Simulation summary

r²SCAN run on cubic PoRa (space group Fm3̄m) finished: hole mass (harmonic mean over directions) = 0.345 m_e
PBEsol run on monoclinic Hf₇N₁₆Ti₅ (space group Pm) finished: volume = 11.0 Å³ per atom
MACE-MPA-0 (machine-learned potential) run on rhombohedral Ag₅Al₂ (space group R3̄m), (101̄1) surface plane, d_slab = 10.0 Å (remark: doubtful: the cells may differ in a second way, such as a distortion that only some of them made, so their differences needn't come from the stated change) finished: surface energy = 0.79 J/m²
HSE03 run on TaWN2 (space group P3m1), (11-20) surface, 7.5 Å film (remark: doubtful: the gap is so narrow that the bands may be crossed or inverted) finished: calculated smallest direct gap = 0.113 eV
TM run on trigonal CaGeZn (space group P31m) finished: density of states within about 0.4 eV of the Fermi level = 0.150 states/eV per atom
r²SCAN run on orthorhombic Ba₂CuO₃ (space group Immm), sulfur replacing oxygen (S_O) (next to 2 Cu), 1 out of 15 finished: substitution energy = 2.27 eV
r²SCAN run on orthorhombic Bi₂CaNbO₈ (space group Cmmm), (100) surface plane, d_slab = 10.4 Å finished: work function = 6.85 eV
PBEsol run on Ti2V2W3 (space group R-3m) finished: lowest optical phonon at the zone centre (negative if imaginary) = 113.7 cm⁻¹
PET-OMat-S (machine-learned potential) run on orthorhombic C₂NbW (space group Imm2) finished: energy of mixing from WC and NbC in the P-6m2 structure = -29.36 meV/atom
r²SCAN run on tetragonal CoMnNi₃Pd₃ (space group P4mm), zinc replacing nickel (Zn_Ni) (next to 2 Co, 2 Mn, 6 Ni and 2 Pd), 1 out of 12 finished: spin polarisation near the Fermi level = -54.15 %, net spin moment of the cell = 34.72 μB, largest spin moment on one atom = 3.873 μB
PET-OMAD-S (machine-learned potential) run on LaZnGe (space group Cmcm) finished: shear modulus (Hill average) = 45.85 GPa, Young's modulus (Hill average) = 113.6 GPa, Poisson's ratio (Hill average) = 0.239, longitudinal speed of sound in a polycrystal = 4.419 km/s, transverse speed of sound in a polycrystal = 2.588 km/s, elastic Debye temperature = 303.1 K
PET-OMAD-S (machine-learned potential) run on hexagonal WSi2 (space group P6222) finished: shear modulus (Hill average) = 136.0 GPa, Young's modulus (Hill average) = 336.9 GPa, elastic constant C11 = 409.4 GPa, elastic constant C12 = 88.49 GPa, elastic constant C13 = 142.1 GPa, elastic constant C33 = 372.4 GPa; vs measured: WSi2 (I4/mmm): shear modulus = 204 GPa, Young's modulus = 467.9 GPa